Computed values

Crystal; Space group; System; Theory; Result
YHF2; P4/mmm; -; DFT-PBEsol; "elastic modulus C33 96.49 GPa; elastic modulus C44 7.56 GPa; Poisson's ratio from the Hill-averaged bulk and shear moduli 0.313"
NaLiV2O4; P-3m1; on the lattice of NaLiNb2O4; DFT-PBE; "elastic modulus C33 199.6 GPa; elastic modulus C44 42.26 GPa; Poisson's ratio from the Hill-averaged bulk and shear moduli 0.167; longitudinal sound speed in the polycrystalline material 6.620 km s⁻¹; transverse sound velocity vt of the polycrystalline aggregate 4.184 km s⁻¹; θD^el 627.2 K"
trigonal In4TeSe2S; P3m1; -; PBE+D3(BJ); "elastic modulus C33 36.41 GPa; elastic modulus C44 9.05 GPa; Poisson's ratio from the Hill-averaged bulk and shear moduli 0.274"
behierite (BTaO4); -; -; DFT (r2SCAN); "elastic modulus C33 670.2 GPa; elastic modulus C44 170.8 GPa; Poisson's ratio from the Hill-averaged bulk and shear moduli 0.260; longitudinal sound speed in the polycrystalline material 8.124 km s⁻¹; transverse sound velocity vt of the polycrystalline aggregate 4.630 km s⁻¹; θD^el 740.8 K"